We ran r2SCAN+rVV10//rev-vdW-DF2 on HCOOH* → HCOO* + H* on Ir(211) already carrying 1.8 × 10¹⁴ CH$_{2}$CHCH$_{2}$/cm² (lateral cell area: 1.09 nm²) (remark: the same calculation in rev-vdW-DF2 missed its lab check on clean surfaces' barriers; the barrier may be too low, as DFT didn't follow the whole path; any barrier to entering the layer is left out) and found that its E$_{TS}$ relative to the gas-phase reactant is -1.00 eV. When the reaction Ru(C6H6)(tmm)* → Ru(C6H6)* + tmm* on Ru(0001) precovered with 7.5 CO per nm² (1.59 nm² cell, tmm: trimethylenemethane) is calculated with RPBE//rev-vdW-DF2 (remark: the path may rise further; only an estimate, as no saddle converged), the E$_{TS}$ relative to the gas-phase reactant is 6.35 eV.